{"formula": "β-Si3N4(0001) with 6.0 NH2 and 6.0 NH per nm²", "case": "reaction N-H* + Si(NCO)4 → N-Si(NCO)3* + HNCO (first ligand exchange), 1.50 nm² cell", "xc": "transition-state theory on rev-vdW-DF2//r²SCAN+rVV10", "remark": "r2SCAN+rVV10 missed its lab check on barriers", "log10 of the gas-surface reaction rate per available site (s⁻¹) at a reactant partial pressure of 1 Torr and 100 °C": 0.2, "log10 of the gas-surface reaction rate per available site (s⁻¹) at a reactant partial pressure of 1 Torr and 200 °C": -0.5, "log10 of the gas-surface reaction rate per available site (s⁻¹) at a reactant partial pressure of 1 Torr and 300 °C": -1.0, "log10 of the gas-surface reaction rate per available site (s⁻¹) at a reactant partial pressure of 1 Torr and 400 °C": -1.3, "log10 of the first-order rate constant in s⁻¹ for barrier crossing from the adsorbed state at 100 °C": 9.0, "log10 of the first-order rate constant in s⁻¹ for barrier crossing from the adsorbed state at 200 °C": 9.8}
{"formula": "otherwise H-covered GaN(0001)", "case": "reaction H2O(g) + C2H5* → OH* + C2H6(g) (exchange with a surface group; the molecule's H atom bonds to the surface group's C atom, and the rest of the molecule stays on the surface) at a surface Ga atom, H on three top atoms in four, a neighbouring Ga bears H, 1.05 nm² cell", "xc": "transition-state theory on HSE06-D3(BJ)//r²SCAN+rVV10", "remark": "not checked against measurements", "log10 of the rate in s⁻¹ per unoccupied site for gas-phase reactant at 1 Torr crossing the barrier at 700 °C": 4.0, "log10 of the rate in s⁻¹ per unoccupied site for gas-phase reactant at 1 Torr crossing the barrier at 900 °C": 3.8, "log10 of the rate in s⁻¹ per unoccupied site for gas-phase reactant at 1 Torr crossing the barrier at 1100 °C": 3.6, "log₁₀ of the first-order rate constant for reaction from the adsorbed state, in s⁻¹, at 700 °C": 7.8, "log₁₀ of the first-order rate constant for reaction from the adsorbed state, in s⁻¹, at 900 °C": 8.6, "log₁₀ of the first-order rate constant for reaction from the adsorbed state, in s⁻¹, at 1100 °C": 9.2}
{"formula": "amorphous Al2O3 with 7.2 F per nm²", "case": "etch step HCl(g) → Cl (on 1 Al) + H (on 1 O), with the surface's O-Al and O-Al parted (HCl splitting its H-Cl bond, starting over Al and O), 1.11 nm² cell", "xc": "transition-state theory on r²SCAN+rVV10", "remark": "not checked against measurements; a lower path may exist; a surface atom is also pulled from its site; one patch of a glass that a learned potential made; the surface is metastable, as it has a lower form", "log10 of the forward rate per vacant site (s⁻¹) from the gas at a reactant partial pressure of 1 Torr and 600 °C": 4.3, "base-10 logarithm of the first-order rate constant in s⁻¹ for reaction of the adsorbed reactant at 25 °C": 6.9, "base-10 logarithm of the first-order rate constant in s⁻¹ for reaction of the adsorbed reactant at 250 °C": 9.5, "base-10 logarithm of the first-order rate constant in s⁻¹ for reaction of the adsorbed reactant at 600 °C": 10.9}
{"formula": "(001)-oriented tetragonal SrTiO₃ with a clean SrO-terminated surface", "case": "etch step CCl4(g) → CCl3 (on 1 Sr) + Cl (on 2 Sr), where the CCl3 is held only through its Cl, with no bond from its C to the surface (CCl4 breaking its C-Cl bond), 1.21 nm² cell", "xc": "transition-state theory on r²SCAN+rVV10", "remark": "not checked against measurements; a structure isn't fully relaxed; the path was followed in a higher electronic state", "base-10 logarithm of the forward rate per unoccupied site in s⁻¹, from the gas at 1 Torr, 250 °C": -1.8, "base-10 logarithm of the forward rate per unoccupied site in s⁻¹, from the gas at 1 Torr, 600 °C": 0.1, "log10 of the first-order rate constant in s⁻¹ for reaction of the adsorbed reactant at 25 °C": -5.5, "log10 of the first-order rate constant in s⁻¹ for reaction of the adsorbed reactant at 250 °C": 2.7, "log10 of the first-order rate constant in s⁻¹ for reaction of the adsorbed reactant at 600 °C": 7.0}
{"formula": "amorphous SiO2 with 4.1 OH per nm²", "case": "etch step (*O)SiF3 + CHF3(g) → *OCHF2 + SiF4(g) (CHF3 breaking the last Si-O back bond; once the site has reacted with 2 HF), at the Si that starts bonded to F at 1.56, F at 1.57, F at 1.57 and O at 1.60 Å, whose 1.60 Å bond breaks, 1.45 nm² cell", "xc": "transition-state theory on r²SCAN+rVV10", "remark": "this method missed its lab check on barriers; one patch of a glass that a learned potential made; one site of one small amorphous model; the saddle may be that of another motion; the surface is metastable, as it has a lower form", "log10 of the forward rate per vacant site (s⁻¹) from the gas at a reactant partial pressure of 1 Torr and 25 °C": -27.1, "log10 of the forward rate per vacant site (s⁻¹) from the gas at a reactant partial pressure of 1 Torr and 250 °C": -14.7, "log10 of the forward rate per vacant site (s⁻¹) from the gas at a reactant partial pressure of 1 Torr and 600 °C": -7.9, "base-10 logarithm of the first-order rate constant in s⁻¹ for reaction of the adsorbed reactant at 25 °C": -21.6, "base-10 logarithm of the first-order rate constant in s⁻¹ for reaction of the adsorbed reactant at 250 °C": -7.0, "base-10 logarithm of the first-order rate constant in s⁻¹ for reaction of the adsorbed reactant at 600 °C": 0.8}
{"formula": "Si(100)-(2×1):Br with one Br on each dimer atom", "case": "etch step (*Si)2(*SiBr)SiBr + H(g) → (*Si)(*SiBr)SiHBr + *Si• (H• breaking the Si-Si back bond), 1.18 nm² cell", "xc": "transition-state theory on RPBE//r²SCAN+rVV10", "remark": "r2SCAN+rVV10 missed its lab check on barriers; semilocal DFT tends to lower or remove radicals' barriers; the saddle may be that of another motion", "base-10 logarithm of the forward rate per unoccupied site in s⁻¹, from the gas at 1 Torr, 25 °C": 1.1, "base-10 logarithm of the forward rate per unoccupied site in s⁻¹, from the gas at 1 Torr, 250 °C": 2.9, "base-10 logarithm of the forward rate per unoccupied site in s⁻¹, from the gas at 1 Torr, 600 °C": 3.8}
{"formula": "(2×1) Si₀.₅Ge₀.₅(100) with one hydrogen atom chemisorbed on each atom of the surface dimers", "case": "etch step H2O2(g) → H2O (near the surface, with no covalent bond to it) + O (on the site's neighbour Ge and a further Ge), with the surface's Ge-Ge parted (the first reaction of H2O2 near the Si-Ge back bond of (*Ge)(*GeH)(*Si)SiH), near the site: one Ge that starts bonded to Si at 2.40, Ge at 2.43, Ge at 2.45 and Ge at 2.45 Å, 1.22 nm² cell", "xc": "transition-state theory on RPBE//r²SCAN+rVV10", "remark": "r2SCAN+rVV10 missed its lab check on barriers; another bond may react more easily; one random arrangement of the alloy", "log10 of the forward rate per vacant site (s⁻¹) from the gas at a reactant partial pressure of 1 Torr and 25 °C": -10.4, "log10 of the forward rate per vacant site (s⁻¹) from the gas at a reactant partial pressure of 1 Torr and 250 °C": -4.6, "log10 of the forward rate per vacant site (s⁻¹) from the gas at a reactant partial pressure of 1 Torr and 600 °C": -1.3}
{"formula": "Ge(111), with one H on each top Ge atom", "case": "etch step (*Ge)3GeCl + HF(g) → (*Ge)2GeClF + *GeH (HF breaking the Ge-Ge back bond), 1.25 nm² cell", "xc": "transition-state theory on RPBE//r²SCAN+rVV10", "remark": "r2SCAN+rVV10 missed its lab check on barriers", "base-10 logarithm of the forward rate per unoccupied site in s⁻¹, from the gas at 1 Torr, 25 °C": -33.6, "base-10 logarithm of the forward rate per unoccupied site in s⁻¹, from the gas at 1 Torr, 250 °C": -18.0, "base-10 logarithm of the forward rate per unoccupied site in s⁻¹, from the gas at 1 Torr, 600 °C": -9.5}